With r²SCAN+rVV10, we obtain for the ligand transfer F* + Zn(CH3)2 → CH3* + ZnF(CH3), which hands CH3 to a top Hf atom (originally bonded to 6 F) on HfF4(100) slab (in-plane supercell area: 1.52 nm2) a bond length of the newly formed C–Hf bond in the product state of 2.16 Å.